crystal & space group & method & energy of mixing from ZnNbF6 and ZnTaF6 in the Fm-3m structure [meV/atom] \\
\hline
Zn3TaNb2F18 & Immm & PBEsol & -6.523 \\